First-principles data

ZnBeSeS (R3m, no. 160)
functional: HSE06 hybrid DFT
calculated lowest direct bandgap: 3.99 eV

BiAsTeSeS (0001) surface (R3m, no. 160)
functional: r²SCAN+rVV10
γ_surf: 0.2 J m⁻²

ringwoodite (Mg2SiO4)
functional: DD-r²SCANH
lowest direct band-to-band transition energy minus band gap in DD-r2SCANH: 0.02 eV

Li2NiSi (F-43m, no. 216)
functional: DFT (PBEsol)
net magnetization: 0.0 μB/atom

ScB2C2 (P4/mbm), spin-orbit: if heavy
functional: r²SCAN with the coupling to phonons
γ (r2SCAN, with SOC correction if any): 3.00 mJ/(mol K²)

Be2AlF7 (R-3), (11-20) surface
functional: r2SCAN meta-GGA
γ_surf: 0.8 J m⁻²

SnAs (C2/m)
functional: r²SCAN+rVV10
cell volume per atom: 28 A^3/atom

Mn3GeO8 (Pmmm)
functional: HSE06 hybrid DFT
largest local moment: 2.56 μB
magnetic polarization J: 0.32 T
ferromagnetic stabilization energy relative to the lowest competing magnetic order: -18 meV per magnetic atom